Simulation summary

According to HSE06 hybrid DFT, a 2D slab of ZrSnS4 in P2/m (4-layer-thick film) has an EA of 6.22 eV. At the DFT (PBE) level, a (10-11) slab of akimotoite (MgSiO3) (3.9 Å thin film) shows an EA of 2.26 eV. At the HSE06@PBE level, Al6SbP2As3(10-10) surface in P31m (18.1 Å thin film) shows an EA of 3.57 eV. According to HSE06@PBE, HfSiC2(10-10) surface in P63mc (8.8 Å thin film) has an EA of 3.64 eV.